formula  space group  theory  birefringence  refractive index
NaZn2InTe4  I-42m  HSEsol, of the electrons alone, at long wavelengths  0.062  2.599